First-principles data

Calculations on the coherent (111) twin boundary in GaP (space group No. 216) (a rotation twin, under 3% tensile strain along the plane's normal, counting the work against that constant stress, repeated every 36 Å) with DFT-r2SCAN (remark: not checked against measurements) yield a computed band gap narrowing of 0.015 eV, a valence band edge relative to the perfect crystal's of 0.010 eV and a conduction band edge relative to the perfect crystal's of -0.005 eV.